Computed values

At the HSE06 on r2SCAN geometries level, a Zn atom (neighbours O at 1.86, 1.90 and 2.11 Å; nearest metal Ga at 2.75 Å; 2.11 Å from the defect) at an O vacancy (charge +1; the missing O was bonded to 2 Ga and 1 Zn; nearest metals Ga at 1.8 Å, Ga at 1.8 Å, Zn at 2.1 Å, Zn at 2.9 Å and Zn at 3.6 Å) in amorphous InGaZnO4 of low density (5.24 g/cm³) (remark: a learned potential made the glass; the structure isn't a minimum in HSE06; this form is never the stable one in HSE06) shows a net s spin on the atom (in its PAW sphere) of 0.007 electrons, a net p spin on the atom (in its PAW sphere) of 0.026 electrons and a net d spin on the atom (in its PAW sphere) of 0.022 electrons. According to LAK on r2SCAN geometries, a Ga atom (neighbours O at 1.86, 1.86, 1.89 and 1.90 Å; nearest metal Ga at 2.90 Å; 2.35 Å from the defect) at interstitial H (charge 0; as a hydroxyl; nearest metals Ga at 2.4 Å, Ga at 2.6 Å, Ga at 2.6 Å, Ga at 3.2 Å and Ga at 3.2 Å) in amorphous Ga2O3 (remark: a learned potential made the glass; this form is never the stable one in HSE06) has a net s spin on the atom (in its PAW sphere) of 0.002 electrons, a net p spin on the atom (in its PAW sphere) of -0.003 electrons and a net d spin on the atom (in its PAW sphere) of 0.001 electrons.